First-principles data

compound, symmetry, functional, remark, SiSe–SiS mixing energy (Cmc21 endmembers as reference) [meV per atom]
ordered SiSe₀.₅S₀.₅, P1, PET-OMAD-S (machine-learned potential), doubtful: it includes the strain energy of another functional's geometry, 0.773